CsMgH3 [R-3m] by r2SCAN meta-GGA => static dielectric constant ε0 7.9
Mo3Rh2Pt [P-6m2] by r2SCAN meta-GGA => cell volume per atom 14.8 A^3/atom
As₂K₂PbSn [#156] by DFT-LDA => cell volume per atom 30.1 A^3/atom
Zr2Pt2PbSn [R3m] by r2SCAN meta-GGA => lattice parameter along the a axis 4.538 Å, lattice parameter c 22.27 Å, mass density 11.27 g/cc, mean nearest-neighbor separation 2.756 Å, average bond length from Pb to its 4 closest atoms 2.804 Å
Sr3V2O8 [R-3m], -2.4% biaxial strain in the (0001) plane by PET-OMAD-S+D3(BJ) (machine-learned potential) => strain energy per atom 7.338 meV/atom, average in-plane normal stress (+ tensile, − compressive) -3.808 GPa
BaPb2V6O18 [C2], +1.5% shear strain between [001] and [010] by DFT (PBEsol) => strain energy per atom 0.200 meV/atom, shearing stress (τ) 0.285 GPa
BeCaHP [#156] by r2SCAN meta-GGA => harmonic mean of the directional hole effective masses 0.447 m₀
AsMgNa [#129] by r2SCAN meta-GGA => E_form -0.80 eV atom⁻¹
ordered Al₀.₇₅Ga₀.₂₅Te [#221] by PET-MAD-S 1.6 (machine-learned potential) => transverse sound velocity vt of the polycrystalline aggregate 2.542 km s⁻¹, Debye characteristic temperature from elastic data 288.8 K
Ag₂BeSe₄Ti [#82], at 2 gigapascals by r2SCAN meta-GGA => cell volume per atom 22.6 A^3/atom
cubic spinel CdIn₂O₄, [001] axis strained uniaxially by -1% by r2SCAN+D4 => calculated VBM–CBM gap 1.60 eV
BC₄CuN₄ [#215], biaxially strained by +2.4% in the (111) plane by HSE06+BSE => binding energy of the lowest zero-momentum exciton 1.540 eV, lowest dipole-allowed exciton energy 3.420 eV, refractive index at 589 nm including excitonic effects 1.957